Calculated properties

Formula; Space group; Theory; Result
Br₆GaRbZn; P312, no. 149; PBEsol; "Hill-averaged shear modulus GH 6.90 GPa; isotropic Young's modulus in the Voigt–Reuss–Hill (VRH) scheme 18.21 GPa; elastic stiffness constant C11 36.11 GPa; elastic stiffness constant C12 16.32 GPa; elastic stiffness constant C13 10.21 GPa"
Cd₂MgSeTe₂; C2, no. 5; PBEsol; CBM effective mass 0.06 m_e
FrYSe2; R-3m; ωB97X; computed smallest direct gap 7.112 eV
AlAuTi; F4̄3m, no. 216; PET-MAD-S 1.6 (machine-learned potential); K0 130 GPa